When Ge substituting for Al in B2 NiAl (space group Pm-3m) (1 in 16) is calculated with PBEsol, the energy of substitution is 0.88 eV.
We ran PBEsol on the point defect Ca(La) in hexagonal LaRu3Si2 (space group P6/mmm) (1 in 6) (remark: doubtful: the cells may differ in a second way, such as a distortion that only some of them made, so their differences needn't come from the stated change) and found that its energy of substitution is 0.62 eV.
We ran PBEsol on the point defect Ti(Ta) in hexagonal Ba4Ta2O9 (space group P6_3/m) (1 in 4) and found that its energy of substitution is 2.24 eV.
We ran SevenNet-l3i5 (machine-learned potential) on In substituting for Hg in HgZnSe2 (space group R3m) (under -1% of biaxial strain in the (0001) plane ({111} on the underlying cubic axes), 1 in 7) and found that its energy of substitution is -0.93 eV.
When the point defect Sn(Al) in tetragonal In2GaAlAs4 (space group I-4) (1 in 4) is calculated with PBEsol (remark: doubtful), the energy of substitution is 1.34 eV.
When Si substituting for Al in γ-TiAl (space group P4/mmm) (1 in 16) is calculated with r2SCAN, the energy of substitution is -0.34 eV.
We ran PBEsol on the point defect As(Pb) in rhombohedral Ga4PbSi (space group R3m) (1 in 4) and found that its energy of substitution is -0.39 eV.
When Pd substituting for Pt (site 4 of 4) in Zr3TiPt4Si4 (space group Pm) (1 in 8) is calculated with r2SCAN, the energy of substitution is 0.54 eV.
When the point defect Cl(Br) in cubic La3GaBr3 (space group Pm-3m) (1 in 12) is calculated with PBE, the energy of substitution is -0.37 eV.
We ran PBEsol on the point defect Cd(In) (10-fold site) in tetragonal InTe (space group I4/mcm) (1 in 16) (remark: doubtful) and found that its energy of substitution is 0.51 eV.
When the point defect Ge(In) in rhombohedral InAlPAs (space group R3m) (1 in 7) is calculated with PBE+D3 (remark: doubtful: it includes the strain energy of another functional's geometry), the energy of substitution is 0.87 eV.
When As substituting for Ge in Si7Ge (space group Cm) (1 in 4) is calculated with r2SCAN (remark: doubtful: it includes the strain energy of another functional's geometry), the energy of substitution is 0.38 eV.